Calculated properties

| Formula | Symmetry | Case | Method | Result |
|---|---|---|---|---|
| InAgO | P4/mmm | - | DFT (PBE) | density of electronic states g(E) within roughly 0.2 eV on either side of the Fermi level 0.168 states/eV per atom; avg. Fermi velocity vF 6.945 10⁵ m/s |
| lanthanum(II) bromide (LaBr₂) | - | 2D form, +2% biaxial strain in its plane | r²SCAN+D3(BJ) | density of electronic states g(E) within roughly 0.2 eV on either side of the Fermi level 1.533 states/eV per atom |
| tetragonal WSi2 | I4/mmm | -2.25% uniaxial strain along [100] | DFT (PBEsol) | density of electronic states g(E) within roughly 0.2 eV on either side of the Fermi level 0.108 states/eV per atom |
| tetragonal Ta₂W₃CN₄ | I4/mmm, No. 139 | on the lattice of Ta2Nb3CN4 | DFT (PBEsol) | density of electronic states g(E) within roughly 0.2 eV on either side of the Fermi level 0.570 states/eV per atom |
| orthorhombic Mn₂FeGe | Ama2, No. 40 | -1.5% uniaxial strain along [001] | DFT (PBE) | density of electronic states g(E) within roughly 0.2 eV on either side of the Fermi level 0.766 states/eV per atom; spin polarisation near the Fermi level 12.03 %; maximum atom-resolved spin moment 1.709 Bohr magnetons; elastic strain energy 2.158 meV atom⁻¹; σ (uniaxial, tension positive) -3.954 GPa |
| NbWSSe3 | P3m1 | +3% biaxial strain in the (0001) plane | DFT (PBE) | density of electronic states g(E) within roughly 0.2 eV on either side of the Fermi level 0.506 states/eV per atom |
| PtMoTe₄ | - | 2D form | DFT (PBE) | density of electronic states g(E) within roughly 0.2 eV on either side of the Fermi level 0.668 states/eV per atom; spin polarisation near the Fermi level -5.17 %; maximum atom-resolved spin moment 0.559 Bohr magnetons |
| Ge2Si5C | Pmm2 | - | GFN1-xTB (tight binding) | density of electronic states g(E) within roughly 0.2 eV on either side of the Fermi level 0.035 states/eV per atom |